At the r2SCAN+U level, rhombohedral C4 Ca1 Fe3 O12 in R3 shows a mean Bader charge on calcium atoms of 1.67 e, a mean Bader charge on iron atoms of 1.56 e, a mean Bader charge on carbon atoms of 2.38 e and a mean Bader charge on oxygen atoms of -1.32 e.
At the DFT (r2SCAN) level, rhombohedral Rh1 Zn16 Zr2 in R3m shows a formation enthalpy of -0.2 eV per atom.
At the r2SCAN+rVV10 level, KSrLaCl6 in P-31c shows a nearest-neighbour bond length d(La–Cl) of 2.80 Å, a nearest-neighbour bond length d(Sr–Cl) of 2.89 Å and a nearest-neighbour bond length d(K–Cl) of 3.12 Å.
According to r2SCAN shifted to the HSE06 gap, orthorhombic Al2 S4 Sn1 in Cccm has a n_∞ of 2.56, a clamped-ion dielectric permittivity ε(∞) of 6.57, an index of refraction n for 589 nm light of 2.77, a double refraction at long wavelengths of 0.134, a birefringence at a wavelength of 589 nm of 0.205 and a direct optical absorption onset E_onset at 1 μm⁻¹ of 3.09 eV.
According to DFT (r2SCAN), orthorhombic C4 Fe1 Tm2 in Ibam has a thulium 5d density of states at the Fermi energy per eV per thulium atom of 0.019, an iron 3d density of states at the Fermi energy per eV per iron atom of 0.051 and a carbon 2p density of states at the Fermi energy per eV per carbon atom of 0.011.
At the DFT (r2SCAN) level, hexagonal Au1 Y1 Zn4 in P-6m2 shows a wavelength at the reflectance minimum of 490 nm and a reflectance at the dip of 48 %.
At the r2SCAN+rVV10 level, monoclinic Bi1 Cd1 Rb1 Te3 in P2_1/m shows a mean Bader charge on rubidium atoms of 0.80 e, a mean Bader charge on bismuth atoms of 0.85 e, a mean Bader charge on cadmium atoms of 0.53 e and a mean Bader charge on tellurium atoms of -0.73 e.
According to DFT (r2SCAN), monoclinic C1 Mn2 Si2 Zr2 in C2/m has a magnetic moment of 0.0 Bohr magnetons per atom.
According to DFT (r2SCAN), orthorhombic Ba3 In2 Sn9 in Immm has an imaginary dielectric function ε_2 (interband only) at 3 eV of 15 and an imaginary dielectric function ε_2 (interband only) at 5 eV of 4.1.
According to DFT (r2SCAN), Cr2C in P-3m1 has an atomic volume of 10 Å³ per atom.
According to DFT (r2SCAN), Sc2CuZn3 in Pmm2 has a nearest-neighbour bond length d(Cu–Zn) of 2.46 Å, a shortest Zn–Zn bond length of 2.48 Å, a nearest-neighbour bond length d(Sc–Cu) of 2.86 Å and a nearest-neighbour bond length d(Sc–Zn) of 2.86 Å.
According to r2SCAN+rVV10, orthorhombic Ca11 Ga1 Sb9 in Iba2 has a Sb 5p-band center vs. VBM (occupied states) of -1.82 eV.
At the DFT (r2SCAN) level, rhombohedral Am6 O12 W1 in R-3 shows an atomic volume of 15 Å³ per atom.
At the r2SCAN+rVV10 level, monoclinic Cl8 I2 Os1 in C2/m shows a nearest-neighbour bond length d(Os–Cl) of 2.29 Å and a nearest-neighbour bond length d(I–Cl) of 2.36 Å.
At the r2SCAN+rVV10 level, Hg2TcBr8 in C2/m shows a mean Bader charge on mercury atoms of 0.75 e, a mean Bader charge on technetium atoms of 1.42 e and a mean Bader charge on bromine atoms of -0.37 e.
At the DFT (r2SCAN) level, orthorhombic Ag2 Ga9 Y3 in Immm shows a formation enthalpy of -0.5 eV per atom.